First-principles data

the aqueous cleavage of the Si-N bond of Si(OH)3-NHSi(OH)3 (a cluster model of silicon nitride) by HF2⁻ with NH4⁺ (3 further explicit waters, etchant at 1 mol/L, its parts already together, associative path) was studied in LC-ωPBE-D3(BJ)/SMD//B3LYP-D4 (remark: this method missed its lab check; the change with temperature is unreliable; ωB97M-V's Si-N barriers are far below those from measured etch rates), where its log₁₀(k_TST/s⁻¹) per bond (80 °C, [preassociated etchant] = 1 M) equals 3.5. Within PBE0-D3(BJ)/SMD//B3LYP-D4, Ge–Ge bond breaking in GeH(GeH3)(OH)–GeH3 by neutral HF accompanied by H3O⁺ in aqueous medium, a molecular model of germanium (with 3 extra water molecules treated explicitly, 1 mol L⁻¹ preassembled etchant, via an associative pathway) (remark: this method missed its lab check; the change with temperature is unreliable; ωB97M-V's barriers for Ge and SiGe are far above those from measured etch rates) is found to have a log₁₀(k_TST/s⁻¹) per bond (80 °C, [preassociated etchant] = 1 M) of -9.9.